ωB97X-D3(BJ) predicts that an intermediate of the gas-phase ligand exchange WOF4 + Al(N(CH3)2)3 → WO(N(CH3)2)F3 + Al(N(CH3)2)2F (total spin 0, having both the existing and the new bonds) has a r(Al–F) for the bond made in the reaction of 1.78 angstrom and an Al-F Mayer bond order (bond formed by the reaction) of 0.67. ωB97X-D3(BJ) gives the exit-channel complex of the gas-phase RuF5 + Al(CH3)2Cl → RuClF4 + Al(CH3)2F ligand exchange (quartet state) a r(Al–F) for the bond made in the reaction of 1.69 angstrom and an Al-F Mayer bond order (bond formed by the reaction) of 0.89. ωB97X-D3(BJ) gives the association complex formed by AlF3 and SiCl(CH3)3 in the gas phase before they exchange ligands to yield AlClF2 and SiF(CH3)3 (multiplicity = 1) a distance between the Al and F atoms whose bond is broken in the reaction of 1.66 angstrom, a Mayer bond order of the Al–F bond broken in the reaction of 1.01, a distance between the Si and Cl atoms whose bond is broken in the reaction of 2.17 angstrom, a Mayer bond order of the Si–Cl bond broken in the reaction of 0.80, a r(Al–Cl) for the bond made in the reaction of 2.34 angstrom and an Al-Cl Mayer bond order (bond formed by the reaction) of 0.54. ωB97X-D3(BJ) predicts that the gas-phase reaction Al(CH3)ClF + HF → AlClF2 + CH4 has a newly formed Al–F bond distance in product 1 of 1.64 angstrom, a Mayer bond order of the new Al-F bond in the first product of 1.15, a Hirshfeld stockholder charge on the first product's aluminum atom of 0.75 e, a new H–C bond length in the second product of 1.10 angstrom and a Mayer bond order between the newly bonded H and C atoms in the second product of 1.00.